First-principles data

1. amorphous InGaZnO4 of low density (4.75 g/cm³), Ga atom (neighbours O at 1.83, 1.84, 1.89 and 1.92 Å; nearest metal In at 3.09 Å; 4.25 Å from the defect) at an O vacancy with one H 4.1 Å away (charge 0; as H on metal; the missing O was bonded to 1 In and 2 Ga; the metals nearest to the vacant site are In at 1.7 Å, Ga at 2.3 Å, Zn at 2.3 Å, Zn at 3.8 Å and Ga at 3.8 Å): LAK on r²SCAN geometries (remark: a learned potential made the glass; this form is never the stable one in HSE06) s-orbital spin population in the atom's PAW sphere 0.002 electrons, on-site p spin magnetisation within the PAW radius 0.004 electrons, atomic d spin population ρd within the PAW radius 0.001 electrons